Compound & Symmetry & System & Method & Density-of-states mass of the holes in HSE06 [mₑ] \\
\hline
CdSiAs2 & Pca21 & - & HSE06 with spin-orbit coupling where it matters, at 300 K & 0.51 \\
Rb2CdZnH2Te2 & P21/m & carriers: holes & HSE06 with spin-orbit coupling where it matters, at 300 K & 2.80 \\
CaSiAs2 & I-42d & - & HSE06 with spin-orbit coupling where it matters, at 300 K & 0.36 \\
GaAlP2 & Pna21 & carriers: holes & HSE06 with spin-orbit coupling where it matters, at 300 K & 0.75 \\
PbCd2S3 & Pmn21 & carriers: holes & HSE06 with spin-orbit coupling where it matters, at 300 K & 3.76 \\
MgIn2Te4 & I-4 & - & HSE06 with spin-orbit coupling where it matters, at 300 K & 0.67 \\
SrAg2GeS4 & I222 & carriers: holes & HSE06 with spin-orbit coupling where it matters, at 300 K & 0.46 \\
ZnInGaP4H4 & Pc & - & HSE06 with spin-orbit coupling where it matters, at 300 K & 0.84 \\
Be4ZrN4 & P4/nbm & - & HSE06 with spin-orbit coupling where it matters, at 300 K & 1.93 \\
Ga7AlSb8 & F-43m & - & HSE06 with spin-orbit coupling where it matters, at 300 K & 0.44 \\
Be4TeSe3 & Pmn21 & carriers: holes & HSE06 with spin-orbit coupling where it matters, at 300 K & 0.51 \\
half-Heusler HfIrSb & F-43m & - & HSE06 with spin-orbit coupling where it matters, at 300 K & 0.94 \\
MgCd2Se3 & Cmc21 & carriers: holes & HSE06 with spin-orbit coupling where it matters, at 300 K & 1.19 \\
MgBe3TeSe3 & Pmn21 & carriers: holes & HSE06 with spin-orbit coupling where it matters, at 300 K & 0.80 \\
CuAlSi2P4 & I-4 & - & HSE06 with spin-orbit coupling where it matters, at 300 K & 0.96 \\
MgBe2Te3 & Cmc21 & carriers: holes & HSE06 with spin-orbit coupling where it matters, at 300 K & 0.51 \\
ZnBe3Se4 & I-42m & - & HSE06 with spin-orbit coupling where it matters, at 300 K & 0.59 \\
CdZnBe2Te4 & P21 & - & HSE06 with spin-orbit coupling where it matters, at 300 K & 0.43 \\
Ag2MgSnS4 & I-4 & - & HSE06 with spin-orbit coupling where it matters, at 300 K & 1.15 \\
Ag2Ga2Te3Se & C2 & - & HSE06 with spin-orbit coupling where it matters, at 300 K & 0.35 \\
AgAl3As2S2 & P-4m2 & - & HSE06 with spin-orbit coupling where it matters, at 300 K & 0.78 \\
MgAl2As2Te & Cmc21 & carriers: holes & HSE06 with spin-orbit coupling where it matters, at 300 K & 0.58 \\
AgZnBeAlTe4 & I-4 & - & HSE06 with spin-orbit coupling where it matters, at 300 K & 0.57 \\
MgZnBe2Te4 & I-4 & - & HSE06 with spin-orbit coupling where it matters, at 300 K & 0.74 \\